First-principles data

At the DFT (PBEsol) level, a sheet of MoTe2 (two layers, turned 180°, Te over Te) shows a calculated band gap of 1.19 eV.

According to RPBE+D3, a sheet of Bi2Te2S (two layers, turned 180°, Te over Te) has an electron affinity of 4.37 eV.

At the SevenNet-l3i5+D3(BJ) (machine-learned potential) level, TiSnS4 (P3m1) shows an energy of formation of -0.94 eV per atom.

According to DFT (PBE), La2ScAlO6 (P4/mmm) (2 + 2 superlattice) has an energy of formation of -3.30 eV per atom.

According to MEAM (force field), FeCo2Ni (P3m1) has an elastic constant C44 of 69.98 GPa, a Poisson's ratio (Hill average) of 0.321, a longitudinal speed of sound in a polycrystal of 5.975 km/s, a transverse speed of sound in a polycrystal of 3.067 km/s and an elastic Debye temperature of 456.8 K.

According to GFN1-xTB (tight binding), TiMoSe2S2 (P3m1) (4 + 4 superlattice) (remark: doubtful: it relaxed to a cell whose proportions differ from the given one's by over 8%) has a volume of 18.6 Å³ per atom.

At the DFT-LDA level, a 2D sheet of Ge2SbBiSe5 (two layers, turned 180°, Se over a deeper Se) (remark: doubtful) shows an electron affinity of 5.01 eV.

At the DFT (PBEsol) level, Sc2Ag4MgAl (P4/nmm) (2 + 2 superlattice) shows a calculated band gap of 0.00 eV.

At the DFT (PBEsol) level, CdHgSe2 (P3m1) shows a volume of 28.7 Å³ per atom.

According to DFT (PBEsol), BaSrO4 (C2/m) (2 + 2 superlattice) has a hole mass (harmonic mean over directions) of 1.855 m_e.

According to DFT-LDA, a 2D sheet of GeSb2Te4 (remark: doubtful) has an electron affinity of 4.43 eV.

At the PBE+D3(BJ) level, a sheet of InGaO2 (remark: doubtful) shows an ionization potential of 7.36 eV.